At the GGA-PBE level, tetragonal Ti₂Sn₃O₁₀ (P4₂/mnm) shows a hole effective mass (harmonic mean over directions) of 1.594 m₀, an isotropic shear modulus μ (Hill approximation) of 92.99 GPa, an E_VRH of 239.2 GPa, a ΔE vs. Cmm2 order of -5.349 meV/atom and a ν_VRH of 0.286. According to WC, trigonal Sc₃Ga₂AlN₆ (P3m1) (+3% biaxial strain in the (0001) plane) has a hole effective mass (harmonic mean over directions) of 2.070 m₀.